formula	space group	system	theory	result
diamond-cubic germanium	Fd-3m	Cl(Ge)	r²SCAN	nearest-neighbour Cl–Ge distance, charge state +1 2.52 Å; displacement of Cl from the lattice site in charge state +1 0.52 Å; nearest-neighbour Cl–Ge distance, charge state 0 2.55 Å; displacement of Cl from the lattice site in charge state 0 0.98 Å; nearest-neighbour Cl–Ge distance, charge state -1 2.39 Å; displacement of Cl from the lattice site in charge state -1 1.44 Å
GeAsSe	Pnna	Cl(Se)	DD-RSH-CAM	nearest-neighbour Cl–Ge distance, charge state +1 2.32 Å; displacement of Cl from the lattice site in charge state +1 0.28 Å; nearest-neighbour Cl–Ge distance, charge state -1 2.19 Å; displacement of Cl from the lattice site in charge state -1 0.15 Å